Calculated properties

Zr substituting for Al at the (112)[1-10] symmetric tilt grain boundary in θ-CuAl2, substituting on the most compressed Al site, one solute atom per 0.83 nm² by r²SCAN (remark: not checked against measurements) -> E_seg vs. substitutional solute in bulk CuAl2 (E_seg < 0: segregation favored) 0.67 eV